{"formula": "Al_2 on clean monoclinic HfO2(-111)", "case": "minimum-energy piled-up or vertical arrangement", "xc": "r2SCAN+rVV10", "remark": "the heaped form may be barely stable, or a saddle", "minimum Al-Al interatomic distance in the cluster [Å]": 2.70, "shortest interatomic distance to O in the surface [Å]": 1.90, "q_B(cluster) [e]": 0.76, "net Hirshfeld spin moment of the cluster [Bohr magnetons]": 0.0, "cluster–substrate binding energy excluding the relaxation of the detached cluster (positive = bound) [eV]": 2.53}
{"formula": "oxygen vacancy with 2 incorporated hydrogen atoms near the interface of amorphous HfO2 on amorphous InGa3Zn2O8", "case": "at a depth of 0.1 Å in amorphous HfO2 from interface 2", "xc": "DFT-r2SCAN", "remark": "one site in one model; a metastable level in HSE06; the glass itself may hold the carrier; the passivant doesn't stay bonded at the defect; includes a wider rearrangement of the stack; the same calculation in HSE06 missed its lab check", "thermodynamic transition level ε(+3/+2) relative to the valence band maximum of amorphous InGa3Zn2O8 [eV]": 0.58}
{"formula": "bare Cu(111)", "case": "Cl atom (bonded to B, and to Cu of the surface) of intact adsorbed BCl2, coverage 1.14 per nm²", "xc": "r2SCAN on r2SCAN+rVV10 geometries", "atoms-in-molecules (AIM) charge on Cl in the ground state [e]": -0.69, "final-state partial charge on Cl from Bader analysis, including the charge of the core hole [e]": -0.08, "number of electrons gained by the adsorbate on core-hole formation from Bader analysis, which overestimates the charge transfer": 0.66}
{"formula": "wurtzite-structure GaN containing 4.17 at.% calcium and 2.08 at.% tantalum relative to total cations", "case": "zero pressure, one Ga45Ca2TaN48 SQS, single-domain state", "xc": "r2SCAN+rVV10", "clamped-ion contribution to the piezoelectric constant e33 [C/m2]": -0.86, "internal-strain term of e33 [C/m2]": 1.73, "frozen-ion elastic constant C33 [GPa]": 438}
{"formula": "uncovered (110) face of molybdenum", "case": "C atom (in C2H6In; bonded to 3 H and In) of the adsorbed product of the step InMe3 → InMe2* + Me*, adsorption density 0.89 nm⁻²", "xc": "r2SCAN on r2SCAN+rVV10 geometries", "remark": "the product may have lower forms", "atoms-in-molecules (AIM) charge on C in the ground state [e]": -0.32}
{"formula": "a-InGaZnO (In:Ga:Zn = 3:1:2)", "case": "In atom (bonded to 6 O; 3.63 Å from the defect) at interstitial H (charge -1; as H on metal; nearest metals Ga at 1.7 Å, In at 1.9 Å, Zn at 2.2 Å, Ga at 3.0 Å and In at 3.4 Å)", "xc": "LAK on r2SCAN geometries", "remark": "such values missed their lab check, which had only other elements; a learned potential made the glass; the structure isn't a minimum in HSE06; usually not the lowest form at this charge", "QCC C_Q for In-115 [MHz]": 162}
{"formula": "W solute at the (10-13)[1-210] symmetrical tilt grain boundary in hcp Ru", "case": "area per solute atom of 0.67 nm²", "xc": "DFT-r2SCAN", "remark": "only its sign was checked against measurements; the host has moments that may be an artifact", "Rice-Wang embrittlement energy per solute atom, signed negative for embrittlers and positive for cohesion enhancers, solute at its lowest-energy site on either fracture surface [eV]": 0.02, "change in work of separation per area, solute in the most favourable surface site on either side of the fracture [J/m2]": 0.00}
{"formula": "bare NiSi(010), in the setting Pnma, whose b is the shortest axis versus amorphous SiO2 with 4.1 OH per nm²", "case": "initial uptake of tricarbonyl(trimethylenemethane)ruthenium after the inhibitor (dimethylamino)trimethylsilane (100 Pa; a layer with a one-molecule gap in each cell wherever it stays, which leaves NiSi(010) with none), under 10 Pa of precursor", "xc": "transition-state theory on rev-vdW-DF2//r2SCAN+rVV10 (no better than guessing on published processes)", "remark": "this method missed its lab check on sticking probabilities; first steps on ideal surfaces, not a film's selectivity; one patch of a glass that a learned potential made; the reference surface relaxed to a lower form; the slab has a lower form; this approach missed its lab check on selectivity; uptake on NiSi(010) may be too high; uptake on SiO2 is rough", "log₁₀ of the uptake selectivity ratio, NiSi(010) over SiO2, at 150 °C": 20.1}
{"formula": "aqueous cleavage of the Si-O bond of SiH-O at a corner of the cage Si4O6, whose other corners bear H (a cluster model of hydrogen silsesquioxane) by OH⁻", "case": "1 M etchant, 3 more waters treated explicitly, associative channel", "xc": "PBE0-D3(BJ)/SMD//B3LYP-D4", "remark": "this method missed its lab check; rough, as its top isn't a saddle", "Gibbs free energy barrier at 25 °C (largest rise from the reactants or any preceding minimum) [kJ/mol]": 44.9, "base-10 logarithm of the per-bond Eyring rate in s⁻¹ at 25 °C and an etchant concentration of 1 mol L⁻¹": 4.9}
{"formula": "gaseous Rh(EtCp)(CO)2⁻", "case": "doublet, anion of: dicarbonyl(ethylcyclopentadienyl)rhodium", "xc": "ωB97X-D3(BJ)", "Hirshfeld charge of the rhodium atom [e]": 0.17, "Hirshfeld charge of the ethylcyclopentadienyl group [e]": -0.59, "Hirshfeld partial charge on each coordinated CO [e]": -0.29, "integrated spin density on the Rh atom (Hirshfeld partitioning)": 0.45, "Hirshfeld spin population on the ethylcyclopentadienyl ligand": 0.22, "net spin population on each carbon monoxide ligand by Hirshfeld partitioning": 0.18}
{"formula": "gaseous IrHCl2", "xc": "ωB97M-V//PBE0-D3(BJ)", "E_BS − E_T (broken-symmetry singlet vs triplet) [kJ/mol]": 22.3}
{"formula": "C-doped SiGe (F-43m, 7.3×10²⁰ cm⁻³, 3.12% of Si sites substituted)", "case": "ordered alloy supercell, periodic charge-neutral doping, pristine r2SCAN lattice constants, SOC not included", "xc": "HSE06 on r2SCAN geometries", "remark": "not checked against measurements", "conduction valley offset ΔE_L from the band edge (undoped host) [eV]": 0.427, "doping shift ΔE_L − ΔE_c of the CB valley at L relative to the band edge [eV]": -0.065}